- CaSr$_4$Se$_3$S$_2$ in Cm: r2SCAN static permittivity 12
- BaGaAlS4 in P4/nbm: r2SCAN+D4 static permittivity 8
- CsRbLi2Hg2Se4 in Cmm2: r2SCAN static permittivity 10
- RaSrBr4 in R-3m, +3% biaxial strain in the (0001) plane, other dimensions held: r2SCAN static permittivity 11
- Ca$_2$ThS$_4$ in Cmmm, -4.5% uniaxial strain parallel to [001]: r2SCAN+D3(BJ)-ATM static permittivity 11
- ScInGaAl$_3$P$_6$ in P3: r2SCAN+D3(BJ)-ATM static permittivity 11
- Cs$_2$KNa$_3$H$_4$F$_2$ in C2: r2SCAN static permittivity 10
- MgSe in F$\bar{4}$3m, cell parameters taken from MgPo: SOGGA11 static permittivity 12
- PtSiS in Pca21: r2SCAN static permittivity 18
- Al2Se5 in I4/m, -1% uniaxial strain along [100]: PBEsol static permittivity 20
- Na2HgSiS3Te in Cm: PBEsol (remark: doubtful) static permittivity 11
- ordered Al$_{0.25}$In$_{0.75}$N in P$\bar{4}$3m: N12 (remark: doubtful: the k-mesh, or the interpolation on it, may be too coarse) static permittivity 13
- Sc$_4$InGaN$_6$ in C2/m: PBEsol static permittivity 53
- ordered Mg$_{0.5}$Cd$_{0.5}$O in Pmmn: PBEsol static permittivity 20
- Mg$_2$Cd$_2$Te$_3$S in Pm: PBEsol static permittivity 8
- In$_3$AsO$_4$ in P6$_3$: PBEsol (remark: doubtful) static permittivity 19